Simulation summary

compound & symmetry & case & theory & remark & activation energy for Ru-vacancy-mediated diffusion at equilibrium under Ru-rich conditions, referenced to the most stable site [eV] & Ru-rich equilibrium activation enthalpy of diffusion via V_Al, with its most stable site as the zero of energy [eV] & Al-rich equilibrium activation enthalpy of diffusion via V_Ru, with its most stable site as the zero of energy [eV] & activation energy for Al-vacancy-mediated diffusion at equilibrium under Al-rich conditions, referenced to the most stable site [eV] \\
\hline
ruthenium monoaluminide & Pm$\bar{3}$m & Mn in solid solution, chemical potentials bounded by the elemental phases or spontaneous vacancy formation, competing compounds not considered & PBEsol on r²SCAN geometries & the same calculation in r2SCAN missed its lab check; this route is in doubt & 4.73 & 6.75 & 2.82 & 9.85 \\